DFT results

* an adlayer of atomic H on Ir(211), 1.09 nm² cell: rev-vdW-DF2 eΦ at an adsorbate coverage of 11.0 per nm² 5.55 eV, average QTAIM (Bader) charge per adsorbate at 11.0 nm⁻² -0.11 e, eΦ at an adsorbate coverage of 12.8 per nm² 5.50 eV, average QTAIM (Bader) charge per adsorbate at 12.8 nm⁻² -0.11 e, eΦ at an adsorbate coverage of 14.6 per nm² 5.39 eV, average QTAIM (Bader) charge per adsorbate at 14.6 nm⁻² -0.11 e
* Nb (Im-3m, no. 229), unsupported Ø 1.52 nm nanowire with [100] axial orientation, made, 33 atoms per period: DFT-r2SCAN (remark: this method missed its lab check on elements' work functions; magnetic here, unlike the bulk, perhaps spuriously) workfunction ϕ 3.88 eV
* AlRh (Pm-3m, no. 221), freestanding 0.45 nm thick membrane with (100) surface orientation, made, 3-layer slab, Al-terminated on both sides: RPBE on rescaled r2SCAN geometries (remark: this method missed its lab check on elements' work functions; the relaxation wasn't fully converged) workfunction ϕ 4.11 eV
* Os (P63/mmc, no. 194), unsupported Ø 0.48 nm nanowire with [10-10] axial orientation, made, 6 atoms per period: RPBE on rescaled r2SCAN geometries (remark: this method missed its lab check on elements' work functions) workfunction ϕ 4.47 eV
* AlTi (P4/mmm, no. 123), freestanding 3.05 nm thick membrane with (001) surface orientation, made, 15 atomic layers thick, Al-terminated on both sides, indices refer to the four-atom unit cell: PBEsol on rescaled r2SCAN geometries (remark: this method missed its lab check on elements' work functions) workfunction ϕ 4.17 eV
* Mo (Im-3m, no. 229), freestanding 0.63 nm thick membrane with (100) surface orientation, made, 4 atomic layers thick, top surface covered by an ordered hydrogen overlayer at 10.1 atoms nm⁻²: RPBE on rescaled r2SCAN geometries (remark: this method missed its lab check on elements' work functions) average work function of the top and bottom surfaces 4.10 eV
* atomic Si adsorbed on Ni-terminated δ-Ni2Si(100) (axes b < a < c), 1.05 nm² of surface per periodic cell: rev-vdW-DF2 (remark: the surface itself rearranges) eΦ at an adsorbate coverage of 19.1 per nm² 4.57 eV, average QTAIM (Bader) charge per adsorbate at 19.1 nm⁻² 0.11 e
* one Sb atom on free-standing monolayer 1H-TaS2 with two S vacancies, one in each face and as close as they can be, where it lands, in a periodic sheet of 46 atoms: rev-vdW-DF2 adatom-side work function 5.88 eV
* Ir on Ru(0001) in pseudomorphic registry, 3 monolayers: r2SCAN+rVV10 vacuum level relative to the Fermi level 5.65 eV, d_min(first layer–Ru_sub) 2.68 Å, average Bader charge of the first-layer atoms -0.11 e, unsigned Hirshfeld spin moment per atom in the outermost layer 0.00 Bohr magnetons, d-band center of the top layer relative to the Fermi level -2.40 eV
* W (Im-3m), free-standing 1.19 nm thick (111) film, 13 atomic layers: RPBE on rescaled r2SCAN geometries (remark: this method missed its lab check on elements' work functions) workfunction ϕ 4.00 eV
* an adlayer of OH on Si-terminated C49-TiSi2(021) (axes a < c < b), 1.36 nm² cell: rev-vdW-DF2 (remark: the surface itself rearranges; lies above a mixture of thinner and denser layers in rev-vdW-DF2) eΦ at an adsorbate coverage of 14.7 per nm² 3.51 eV, average QTAIM (Bader) charge per adsorbate at 14.7 nm⁻² -0.80 e
* an adlayer of SiH on Si-terminated TaSi2(10-12), 1.53 nm² cell: rev-vdW-DF2 (remark: the surface itself rearranges; at best metastable in rev-vdW-DF2) eΦ at an adsorbate coverage of 13.8 per nm² 4.40 eV, average QTAIM (Bader) charge per adsorbate at 13.8 nm⁻² -0.09 e, eΦ at an adsorbate coverage of 14.4 per nm² 4.32 eV, average QTAIM (Bader) charge per adsorbate at 14.4 nm⁻² -0.09 e
* AlNi (Pm-3m, no. 221), freestanding 3.04 nm thick membrane with (110) surface orientation, made, 15 atomic layers thick, top surface covered by an ordered nitrogen overlayer at 8.6 atoms nm⁻²: RPBE on rescaled r2SCAN geometries (remark: this method missed its lab check on elements' work functions) average work function of the top and bottom surfaces 5.15 eV
* pseudomorphic Mo on Au(111), 2 monolayers: r2SCAN+rVV10 vacuum level relative to the Fermi level 4.22 eV, d_min(first layer–Au_sub) 2.82 Å, average Bader charge of the first-layer atoms 0.33 e, unsigned Hirshfeld spin moment per atom in the outermost layer 0.00 Bohr magnetons, d-band center of the top layer relative to the Fermi level -0.12 eV
* an adlayer of PF3 on Si-terminated Mo3Si(110), 1.35 nm² cell: rev-vdW-DF2 eΦ at an adsorbate coverage of 5.2 per nm² 5.40 eV, average QTAIM (Bader) charge per adsorbate at 5.2 nm⁻² -0.16 e, eΦ at an adsorbate coverage of 5.9 per nm² 5.40 eV, average QTAIM (Bader) charge per adsorbate at 5.9 nm⁻² -0.15 e
* Ru on Mo(100) in pseudomorphic registry, 3 monolayers: r2SCAN+rVV10 (remark: the slab's magnetism may be an artefact) vacuum level relative to the Fermi level 4.07 eV, d_min(first layer–Mo_sub) 2.63 Å, average Bader charge of the first-layer atoms -0.39 e, unsigned Hirshfeld spin moment per atom in the outermost layer 0.77 Bohr magnetons, d-band center of the top layer relative to the Fermi level -1.55 eV
* F/IrSi(011), Si-terminated, axes b < a < c, 1.57 nm² of surface per periodic cell: rev-vdW-DF2 (remark: the surface itself rearranges; at best metastable in rev-vdW-DF2; may be far too high, as forms that rebuild the surface were set aside) eΦ at an adsorbate coverage of 12.7 per nm² 6.92 eV, average QTAIM (Bader) charge per adsorbate at 12.7 nm⁻² -0.82 e
* initially bare Cu(110), after adsorbing 8.4 Br per nm², 0.72 nm² cell: rev-vdW-DF2//r2SCAN+rVV10 (remark: r2SCAN+rVV10 missed its lab check on level shifts) vacuum level relative to the Fermi level 5.35 eV, shift in work function (ΔΦ) caused by the surface modification 0.63 eV
* bare Al(111) following bromine adsorption, 4.8 × 10¹⁴ cm⁻² Br added, simulation cell with a 0.83 nm² cross-section parallel to the surface: RPBE//r2SCAN+rVV10 (remark: a rebuilt layer, which a real surface needn't reach; r2SCAN+rVV10 missed its lab check on level shifts) vacuum level relative to the Fermi level 4.91 eV, shift in work function (ΔΦ) caused by the surface modification 0.89 eV
* adlayer of acac on the Co/Si-terminated CoSi(100) surface, 1.17 nm² cell, acac: acetylacetonate: rev-vdW-DF2 eΦ at an adsorbate coverage of 0.9 per nm² 4.27 eV, average QTAIM (Bader) charge per adsorbate at 0.9 nm⁻² -1.44 e, eΦ at an adsorbate coverage of 1.7 per nm² 3.96 eV, average QTAIM (Bader) charge per adsorbate at 1.7 nm⁻² -1.46 e, eΦ at an adsorbate coverage of 2.6 per nm² 3.50 eV, average QTAIM (Bader) charge per adsorbate at 2.6 nm⁻² -0.98 e
* RuAl (Pm-3m), free-standing 0.78 nm thick (111) film, 9 atomic layers, both faces Al-terminated, with 6.5 F atoms/nm² adsorbed in an ordered layer on the top face: PBEsol on rescaled r2SCAN geometries (remark: this method missed its lab check on elements' work functions) average work function of the top and bottom surfaces 5.07 eV
* AlCl overlayer on Rh(111), 1.01 nm² of surface per periodic cell: rev-vdW-DF2 eΦ at an adsorbate coverage of 9.9 per nm² 5.01 eV, average QTAIM (Bader) charge per adsorbate at 9.9 nm⁻² 1.15 e
* pseudomorphic Zr on V(100), 1 monolayer: r2SCAN+rVV10 (remark: the slab's magnetism may be an artefact) vacuum level relative to the Fermi level 4.14 eV, nearest-neighbor distance from the first layer to substrate V 2.81 Å, average Bader charge of the first-layer atoms 0.17 e, unsigned Hirshfeld spin moment per atom in the outermost layer 0.56 Bohr magnetons, d-band center of the top layer relative to the Fermi level 1.60 eV
* Ni on Ir(111) in pseudomorphic registry, 2 monolayers: r2SCAN+rVV10 vacuum level relative to the Fermi level 4.35 eV, d_min(first layer–Ir_sub) 2.58 Å, average Bader charge of the first-layer atoms 0.22 e, unsigned Hirshfeld spin moment per atom in the outermost layer 0.88 Bohr magnetons, d-band center of the top layer relative to the Fermi level -1.60 eV
* CN(ads) on HfN(100), mixed Hf–N termination, 1.03 nm² of surface per periodic cell: rev-vdW-DF2 eΦ at an adsorbate coverage of 8.8 per nm² 6.87 eV, average QTAIM (Bader) charge per adsorbate at 8.8 nm⁻² -0.66 e, eΦ at an adsorbate coverage of 11.7 per nm² 7.64 eV, average QTAIM (Bader) charge per adsorbate at 11.7 nm⁻² -0.63 e
* single Au adatom on free-standing pristine graphene under 2% biaxial tensile strain, adatom at its adsorption site, supercell with 72 sheet atoms: r2SCAN+rVV10 adatom-side work function 4.72 eV
* CoSi2 (Fm-3m, no. 225), freestanding 0.75 nm thick membrane with (110) surface orientation, made, 4 atomic layers thick, top surface covered by an ordered chlorine overlayer at 5 atoms nm⁻²: RPBE on rescaled r2SCAN geometries (remark: this method missed its lab check on elements' work functions) average work function of the top and bottom surfaces 4.86 eV
* layer of Cl adatoms on the (111) surface of Pt, 1.29 nm² of surface per periodic cell: rev-vdW-DF2 eΦ at an adsorbate coverage of 0.8 per nm² 5.82 eV, average QTAIM (Bader) charge per adsorbate at 0.8 nm⁻² -0.27 e, eΦ at an adsorbate coverage of 3.1 per nm² 5.66 eV, average QTAIM (Bader) charge per adsorbate at 3.1 nm⁻² -0.29 e, eΦ at an adsorbate coverage of 4.7 per nm² 5.95 eV, average QTAIM (Bader) charge per adsorbate at 4.7 nm⁻² -0.29 e
* pseudomorphic Ni on TiN(111), with a full layer of O in the places of the next N, 2 monolayers: r2SCAN+rVV10 (remark: an idealized termination) vacuum level relative to the Fermi level 4.15 eV, d_min(first layer–O_sub) 1.92 Å, average Bader charge of the first-layer atoms 0.27 e, unsigned Hirshfeld spin moment per atom in the outermost layer 0.93 Bohr magnetons, d-band center of the top layer relative to the Fermi level -1.73 eV
* single Pt atom on freestanding pristine monolayer 1H-TaS2, adatom at its adsorption site, supercell with 48 sheet atoms: rev-vdW-DF2 adatom-side work function 5.74 eV
* Cp/Si-terminated NiSi2(111), 1.54 nm² of surface per periodic cell: rev-vdW-DF2 (remark: lies above a mixture of thinner and denser layers in rev-vdW-DF2) eΦ at an adsorbate coverage of 3.3 per nm² 4.21 eV, average QTAIM (Bader) charge per adsorbate at 3.3 nm⁻² -0.97 e, eΦ at an adsorbate coverage of 4.6 per nm² 4.09 eV, average QTAIM (Bader) charge per adsorbate at 4.6 nm⁻² -0.96 e
* pseudomorphic Ir on Zr(0001), 3 monolayers: r2SCAN+rVV10 (remark: the slab's magnetism may be an artefact) vacuum level relative to the Fermi level 4.91 eV, d_min(first layer–Zr_sub) 2.69 Å, unsigned Hirshfeld spin moment per atom in the outermost layer 1.13 Bohr magnetons, d-band center of the top layer relative to the Fermi level -1.91 eV